Compound  Space group  Method  Remark  Mixing energy relative to Rb$_{2}$CuAuI$_{6}$ and Rb$_{2}$CuAuBr$_{6}$ in the I4/mmm structure [meV/atom]
Rb$_{2}$CuAuI$_{2}$Br$_{4}$  Fmmm  PBEsol  doubtful: the cell and its end members may not have kept one structure  -2.923